First-principles data

1. Al3InP3As (Cm), (0 1 0) surface, 9.9 Å thick film: mTASK ionization potential 5.84 eV
2. Al4N3P (Cmc21), O substituting for N (site 1 of 2), 1 in 18: rVV10 net spin moment of the cell 0.997 μB, largest spin moment on one atom 0.067 μB
3. ScZr4N4 (I4/m), (001) surface, 9.1 Å film: DFT-HSE06 (remark: doubtful: it includes the strain energy of another functional's geometry) surface energy 1.54 J/m²
4. Mo3ZrS6Te2 (P3m1), neutral molybdenum-on-tellurium antisite defect (MoTe) (site 1 of 2), 36-atom supercell, referenced to the pure elements: PET-OMat-S (machine-learned potential) (remark: doubtful: it includes the strain energy of another functional's geometry) formation energy 3.48 eV